Q: What does r²SCAN give for Sr2La2Sc2GeSiO12 in R3?
A: The average volume per atom is 11.8 Å³ per atom.

Q: What does r²SCAN give for Ag3V(SO4)3 in P-1?
A: The calculated density is 4.54 g/cm³ and the E_coh per atom is 4.31 eV per atom.

Q: What does r²SCAN give for CaTi8O6 in P2/m?
A: The calculated density is 4.47 g/cm³, the E_hull (compound itself excluded from the hull) is 50 meV per atom, the E_coh per atom is 6.09 eV per atom and the density of states at the Fermi energy is 0.25 per eV per atom.

Q: What does r²SCAN+U give for KNi2AlO6 in Cmcm?
A: The compression modulus is 75 GPa.

Task: estimate the r²SCAN result for the (011) surface of BaZnO2 in Cmcm.
Answer: r2SCAN E_ads(H2, molecular) -0.11 eV

Task: estimate the r²SCAN+rVV10 result for Cs2Cu2SnS4 in Ibam.
Answer: magnetic moment per atom 0.00 μB/atom

Task: estimate the PET-MAD corrected by LDA, by classical dynamics result for Ag14Sb12O37 in R3 (element: Ag, temperature: 600, vacancies: 0).
Answer: log10 tracer self-diffusion coefficient of silver at 600 K with no defects introduced (DFT-corrected force-field MD, value or upper bound) -5.48 cm²/s and E_a for Ag diffusion (perfect lattice, DFT-corrected MLIP-MD) 0.21 eV

Task: estimate the r²SCAN result for Lu4Bi2Mg5Ge5O24 in I-42d.
Answer: magnetic moment per atom 0.00 μB/atom

Task: estimate the HSE06+D3 result for Li2CdSiTe4 in I-4.
Answer: magnetic moment per atom 0.00 μB/atom

Q: What does r²SCAN give for LiBa32Y16O48F15 in Cm?
A: The heat of formation is -3.41 eV per atom.

Task: estimate the r²SCAN result for TmTcN2 in Pnma.
Answer: calculated density 10.82 g/cm³, E_hull (compound itself excluded from the hull) -20 meV per atom and density of states at the Fermi energy 0.16 per eV per atom

Task: estimate the r²SCAN+U result for Pb2ThO4 in I4/mmm.
Answer: heat of formation -2.56 eV per atom

Q: What does r²SCAN+rVV10 give for Mg8Hg3MoTe12 in P1?
A: The heat of formation is -0.62 eV per atom.

Q: What does r²SCAN give for a ScHfTaNbC4(111) slab in P2/m?
A: The surface formation energy is 1.62 J/m2.

Task: estimate the r²SCAN result for the (2-1-13) surface of HfTi2Sn3B2O9N2 in P312.
Answer: surface formation energy 0.93 J/m2

Task: estimate the r²SCAN result for Ba2ThO4 in Pbam.
Answer: average volume per atom 19.3 Å³ per atom

Q: What does RPBE give for an ErPt6Ga3(0001) slab in R-3c (remark: on (0001), C next to Pt, O to Ga and Pt)?
A: The dissociative adsorption barrier of gas-phase CO2 (RPBE) is 1.57 eV, the CO2 dissociation TS energy (RPBE) is 1.57 eV and the RPBE dissociative adsorption energy of CO2 (adjacent fragments) is 1.30 eV.

Q: What does r²SCAN+rVV10 give for KLaAuAs in P4/mmm?
A: The magnetic moment per atom is 0.00 μB/atom.

Task: estimate the r²SCAN result for an Y3Cu2Al9(011) slab in Immm.
Answer: work function 4.12 eV

Q: What does the study of a defect (r²SCAN, against HSE06's band edges) give for the H_i defect in chalcopyrite Ga0.5Al0.5As?
A: The formation energy of the defect with the Fermi level at mid-gap, under growth conditions that favour it is 1.88 eV.

Q: What does BEEF-vdW give for Ca20Si8O33(CO3)3 in P1?
A: The average volume per atom is 13.9 Å³ per atom.

Task: estimate the r²SCAN+rVV10 result for K5Pd7Sc5Te19 in P3m1.
Answer: average volume per atom 27.5 Å³ per atom

Task: estimate the r²SCANh result for PbCu12Zn6Ge5S24 in C2.
Answer: magnetic moment per atom 0.00 μB/atom

Q: What does r²SCAN+rVV10 give for ThCo in P6_3/mmc?
A: The magnetic moment per atom is 0.00 μB/atom.